First-principles data

Compound & Case & Method & Remark & Theoretical ΔEg on doping (host-like band edges) [eV] \\
\hline
heavily In-doped Si3Ge (P-4m2) with 2.08% substitution on the Si sublattice (7.5×10²⁰ cm⁻³) & ordered alloy, periodic array of neutral dopants, site beside 2 Si and 2 Ge, at the undoped r2SCAN lattice, site symmetry mm2, no spin-orbit coupling & r2SCAN & the same calculation in HSE06 missed its lab check; another form is close in energy, and other methods may prefer it & -0.107 \\
monoclinic β-Ga2O3 (C2/m) with 2.78% of the O atoms replaced by Br (1.6×10²¹ cm⁻³) & periodic array of neutral dopants, site beside 3 Ga (1 of them tetrahedral), at the undoped r2SCAN lattice, no spin-orbit coupling & TASK on r²SCAN geometries & the same calculation in HSE06 missed its lab check; forms that distort the whole host were lower & -0.142 \\
cubic SiC (3C, F-43m) doped with 4.5×10²⁰ cm⁻³ Ga (0.926% of the Si sites) & neutral dopants in a periodic supercell, undoped r2SCAN lattice parameters, without SOC & r2SCAN & the same calculation in HSE06 missed its lab check & -0.038 \\
heavily Te-doped Si3Ge (P-4m2) with 2.08% substitution on the Si sublattice (7.5×10²⁰ cm⁻³) & ordered alloy, periodic array of neutral dopants, site beside 2 Si and 2 Ge, at the undoped r2SCAN lattice, site symmetry mm2, no spin-orbit coupling & r2SCAN & the same calculation in HSE06 missed its lab check; another form is close in energy, and other methods may prefer it & 0.009 \\
InGaZnO4 (R3m) with Si on 11.1% of the Zn sites (1.4×10²¹ cm⁻³) & crystal with Ga and Zn in separate layers, periodic array of neutral dopants, at the undoped r2SCAN lattice, no spin-orbit coupling & LAK on r²SCAN geometries & the same calculation in HSE06 missed its lab check & 0.042 \\
heavily Al-doped Si3Ge (P-4m2) with 0.694% substitution on the Si sublattice (2.5×10²⁰ cm⁻³) & ordered alloy, periodic array of neutral dopants, site beside 2 Si and 2 Ge, at the undoped r2SCAN lattice, site symmetry mm2, no spin-orbit coupling & LAK on r²SCAN geometries & the same calculation in HSE06 missed its lab check; another form is close in energy, and other methods may prefer it & -0.044 \\
P-site-doped InP (F-43m) with 6.1×10²⁰ Bi atoms per cm³ (3.12% of that sublattice) & ordered doping with neutral centers, lattice parameters constrained to undoped r2SCAN+rVV10 values, excluding spin-orbit coupling & LAK on r²SCAN geometries & the same calculation in HSE06 missed its lab check & -0.143 \\
4H-SiC (P63mc) with Sn on 1.56% of the Si sites (7.6×10²⁰ cm⁻³) & periodic array of neutral dopants, site beside 4 C (hexagonal), at the undoped r2SCAN lattice, site symmetry 3m, no spin-orbit coupling & LAK on r²SCAN geometries & the same calculation in HSE06 missed its lab check; another form is close in energy, and other methods may prefer it & -0.012 \\